{"formula": "SiH3Cl(ads) → SiH2Cl(ads) + H(ads) on CoSi2(110) with mixed Co/Si termination", "xc": "rev-vdW-DF2", "remark": "this method missed its lab check; it probably has a faster way to split; the saddle is mainly another motion than the bond's breaking", "activation barrier from the adsorbed reactant [eV]": 0.06, "energy of the transition state relative to the gas-phase reactant [eV]": -0.38}
{"formula": "dissociation of Ta(NH3)Br* into Ta(NH2)Br* and H* on N-terminated ε-TaN(10-11)", "xc": "r2SCAN+rVV10//rev-vdW-DF2", "remark": "the same calculation in rev-vdW-DF2 missed its lab check", "activation barrier from the adsorbed reactant [eV]": 0.56}
{"formula": "elementary step Mo(CH2CHCH2)3(CH2CHCH)* + * → Mo(CH2CHCH2)3* + CH2CHCH* on Mo(110)", "xc": "optB88-vdW//rev-vdW-DF2", "remark": "the same calculation in rev-vdW-DF2 missed its lab check; the barrier may be far too high, as the path may not begin at the reactant's lowest pose; only an estimate, as no saddle converged", "activation barrier from the adsorbed reactant [eV]": 1.44}
{"formula": "reaction Ru(dmbd)(CO)3* → Ru(CO)3* + dmbd* on Ru(0001) precovered with 5.0 O per nm²", "case": "1.59 nm² cell, dmbd: 2,3-dimethylbutadiene", "xc": "r2SCAN+rVV10//rev-vdW-DF2", "remark": "the same calculation in rev-vdW-DF2 missed its lab check on clean surfaces' barriers; the layer rearranges into a higher form than its reference, and a lower one may exist; a lower path may have been missed; only an estimate, as no saddle converged; further bonds break past the saddle", "activation barrier from the adsorbed reactant [eV]": 2.08, "energy of the transition state relative to the gas-phase reactant [eV]": -1.42}
{"formula": "surface reaction CH3CC* → CH2CC* + H* on the Ni-terminated δ-Ni2Si(100) surface (axes b < a < c)", "xc": "r2SCAN+rVV10//rev-vdW-DF2", "remark": "the same calculation in rev-vdW-DF2 missed its lab check", "activation barrier from the adsorbed reactant [eV]": 0.82}
{"formula": "CH3CC* decomposition to CH2CC* + H* on the Si termination of C49-TiSi2(021) in the a < c < b cell setting", "xc": "r2SCAN+rVV10//rev-vdW-DF2", "remark": "the same calculation in rev-vdW-DF2 missed its lab check", "activation barrier from the adsorbed reactant [eV]": 1.15}
{"formula": "reaction Ir(MeCp)(cod)* → Ir(cyclo[CCH2CH2CHCHCH2CH2CH])(MeCp)* + H* on Ir(211)", "case": "cod: 1,5-cyclooctadiene", "xc": "optB88-vdW//rev-vdW-DF2", "remark": "the same calculation in rev-vdW-DF2 missed its lab check", "activation barrier from the adsorbed reactant [eV]": 0.44, "energy of the transition state relative to the gas-phase reactant [eV]": -3.81}
{"formula": "C2H5(ad) → CH3CH(ad) + H(ad) on β-Mo2N(001) (Mo/N-terminated)", "xc": "rev-vdW-DF2", "remark": "this method missed its lab check", "activation barrier from the adsorbed reactant [eV]": 0.58}
{"formula": "Al(CH3)2Cl2(ads) → Al(CH3)2Cl(ads) + Cl(ads) on NiAl(110) with mixed Al/Ni termination", "xc": "rev-vdW-DF2", "remark": "this method missed its lab check", "activation barrier from the adsorbed reactant [eV]": 0.34}
{"formula": "the reaction SiH2(CH3)2* → SiH2CH3* + CH3* on Cu(111)", "xc": "rev-vdW-DF2", "remark": "this method missed its lab check; only an estimate, as no saddle converged", "activation barrier from the adsorbed reactant [eV]": 1.01, "energy of the transition state relative to the gas-phase reactant [eV]": 0.53}
{"formula": "the reaction CH2NCH2* → CH2NCH* + H* on Si-terminated tetragonal WSi2(112)", "xc": "optB88-vdW//rev-vdW-DF2", "remark": "the same calculation in rev-vdW-DF2 missed its lab check", "activation barrier from the adsorbed reactant [eV]": 1.21}
{"formula": "CHOH(ads) → COH(ads) + H(ads) on IrAl(110) with mixed Al/Ir termination", "xc": "rev-vdW-DF2", "remark": "this method missed its lab check", "activation barrier from the adsorbed reactant [eV]": 0.98}
{"formula": "CH2OH(ads) → HCHO(ads) + H(ads) on HfN(100) with mixed Hf/N termination", "xc": "rev-vdW-DF2", "remark": "this method missed its lab check; the program warned about an electronic state", "activation barrier from the adsorbed reactant [eV]": 0.62}
{"formula": "AlHBr(ads) → AlBr(ads) + H(ads) on Al3Sc(111) with mixed Al/Sc termination", "xc": "rev-vdW-DF2", "remark": "this method missed its lab check", "activation barrier from the adsorbed reactant [eV]": 0.40}
{"formula": "reaction cyclo[C(CH3)CH2CH2CHCH]* → MeCpH* + H* on Rh(111)", "case": "MeCpH: 1-methylcyclopentadiene", "xc": "optB88-vdW//rev-vdW-DF2", "remark": "the same calculation in rev-vdW-DF2 missed its lab check; the saddle is mainly another motion than the bond's breaking", "activation barrier from the adsorbed reactant [eV]": 0.38}
{"formula": "elementary step BH2* + * → BH* + H* on W(110)", "xc": "optB88-vdW//rev-vdW-DF2", "remark": "the same calculation in rev-vdW-DF2 missed its lab check", "activation barrier from the adsorbed reactant [eV]": 0.38}
{"formula": "N(CH3)2 ligand dissociation on Al/Co-terminated CoAl(110) (Al(N(CH3)2)Cl* → AlCl* + N(CH3)2*)", "xc": "rev-vdW-DF2", "remark": "this method missed its lab check", "activation barrier from the adsorbed reactant [eV]": 0.56}
{"formula": "the reaction SiI4* → SiI3* + I* on Si-terminated tetragonal MoSi2(112)", "xc": "RPBE//rev-vdW-DF2", "remark": "an adsorbate has partly split; the saddle is mainly another motion than the bond's breaking", "activation barrier from the adsorbed reactant [eV]": 0.68}
{"formula": "conversion of adsorbed cyclo[CCHCHCHCHCH] to adsorbed CHCHCHCHCCH on TiN(100) terminated by both N and Ti", "xc": "optB88-vdW//rev-vdW-DF2", "remark": "the same calculation in rev-vdW-DF2 missed its lab check", "activation barrier from the adsorbed reactant [eV]": 2.74}
{"formula": "HCHO* → HCO* + H* on the Al-terminated RuAl(100) surface", "xc": "r2SCAN+rVV10//rev-vdW-DF2", "remark": "the same calculation in rev-vdW-DF2 missed its lab check", "activation barrier from the adsorbed reactant [eV]": 0.88, "energy of the transition state relative to the gas-phase reactant [eV]": -0.96}
{"formula": "reaction acac* → CH3C(O)CHC(CH2)O* + H* on Ni/Si-terminated NiSi(010) (axes b < a < c)", "case": "acac: acetylacetonate", "xc": "optB88-vdW//rev-vdW-DF2", "remark": "the same calculation in rev-vdW-DF2 missed its lab check", "activation barrier from the adsorbed reactant [eV]": 1.17}
{"formula": "the reaction CH2CHCH2* → CH2CHCH* + H* on Al/Rh-terminated RhAl(110)", "xc": "optB88-vdW//rev-vdW-DF2", "remark": "the same calculation in rev-vdW-DF2 missed its lab check", "activation barrier from the adsorbed reactant [eV]": 1.13}
{"formula": "SiHCH3* → CH3* + SiH* over the Si-terminated (011) facet of RhSi (MnP-type structure, b < a < c)", "xc": "RPBE//rev-vdW-DF2", "activation barrier from the adsorbed reactant [eV]": 0.91}
{"formula": "the reaction CH3CC* → CH2CC* + H* on Si-terminated NiSi2(111)", "xc": "optB88-vdW//rev-vdW-DF2", "remark": "the same calculation in rev-vdW-DF2 missed its lab check", "activation barrier from the adsorbed reactant [eV]": 1.23}